First-principles data

harmonic transition-state theory on rev-vdW-DF2 gives the reaction Ru(EtCp)(dmpd)* → Ru(EtCp)* + dmpd* on Ru(10-15) precovered with 11.8 H per nm² (1.69 nm² cell, dmpd: 2,4-dimethylpentadienyl) (remark: this method missed its lab check on clean surfaces' barriers; may be too fast, as any rise to the separated fragments isn't counted) a log10 of the forward rate constant in s⁻¹ (200 °C) of 8.7, a log10 of the forward rate constant in s⁻¹ (300 °C) of 9.5, a log10 of the forward rate constant in s⁻¹ (400 °C) of 10.0 and a log10 of the reaction probability per collision from the gas (300 °C, if the layer doesn't block it) of 0.0.
harmonic transition-state theory on rev-vdW-DF2 predicts that the reaction Mo(cyclo[CCHCHCHCHCH])* → Mo* + cyclo[CCHCHCHCHCH]* on Mo(321) precovered with 7.2 C per nm² (supercell area of 1.11 nm²) (remark: this method missed its lab check on clean surfaces' barriers; the surface itself rearranges; the layer rearranges into a higher form than its reference, and a lower one may exist; the barrier may be far too high, as the path may not begin at the reactant's lowest pose) has a log10 of the forward rate constant in s⁻¹ (200 °C) of -3.2, a log10 of the forward rate constant in s⁻¹ (300 °C) of -0.2, a log10 of the forward rate constant in s⁻¹ (400 °C) of 1.9 and a log10 of the backward rate constant in s⁻¹ (300 °C, per site at unit coverages) of -1.7.